At the HSE level, B replacing As in gallium monoarsenide (defect charge of -2) shows a B–Ga distance to the 4 nearest Ga neighbors of 2.09 Å and a B–Ga bond-stretching stiffness for each of the 4 Ga atoms closest to B of 7.7 eV/Å².